Calculated properties

We ran PET-OMat-S (machine-learned potential) on Cu$_2$InGaS$_4$ in I$\bar{4}$, No. 82 and found that its highest zone-centre vibration of the computed cell is 322.9 cm⁻¹ and its energy of mixing from CuGaS2 and CuInS2 in the I-42d structure is 3.749 meV/atom.